Simulation summary

When a N atom occupying an O lattice site (N_O) in rutile germanium(IV) oxide (1 in every 16 substituted) is calculated with DFT (LDA), the net spin moment of the cell is 1 μB and the largest spin moment on one atom is 0.534 μB.
When Bi substituting for Sn in BaSnF6 (R-3) (1 in 4) is calculated with DFT-PBEsol, the net spin moment of the cell is 0.998 μB and the largest spin moment on one atom is 0.235 μB.
We ran DFT-PBEsol on an Au atom occupying a Mg lattice site (Au_Mg) in MgLu₂S₄ (I4₁/amd, no. 141) (1 in every 4 substituted) (remark: doubtful) and found that its net spin moment of the cell is 0.318 μB and its largest spin moment on one atom is 0.080 μB.
We ran DFT-PBEsol on a neutral Ge vacancy (site 2 of 2) in HfZrGe2O8 (C2) (24-atom cell) (remark: doubtful: it relaxed to a cell whose proportions differ from the given one's by over 8%) and found that its net spin moment of the cell is 4 μB and its largest spin moment on one atom is 0.639 μB.
We ran DFT (LDA) on a neutral vacancy on the Ge sublattice (V_Ge) (site 2 of 5) in ordered Si₀.₅Ge₂.₅N₄ (Pm, no. 6) (28-site supercell) (remark: doubtful: the moment doesn't fit the electron count, so bands are partly filled on this k-mesh) and found that its net spin moment of the cell is 3.587 μB and its largest spin moment on one atom is 0.845 μB.
We ran PBE+U on a N atom occupying an O lattice site (N_O) (next to 1 V) in TaVO₅ (P2₁/m, no. 11) (5% N doping) and found that its net spin moment of the cell is 1 μB and its largest spin moment on one atom is 0.501 μB.
When a neutral Sb vacancy in Cd2Sb2O7 (Fd-3m) (44-atom cell) is calculated with DFT-PBEsol, the net spin moment of the cell is 5.001 μB and the largest spin moment on one atom is 0.730 μB.
We ran DFT (LDA) on an As atom occupying a S lattice site (As_S) in a sheet of ordered AlTe₀.₅Se₀.₂₅S₀.₂₅ (1 in every 4 substituted) and found that its net spin moment of the cell is 1 μB and its largest spin moment on one atom is 0.465 μB.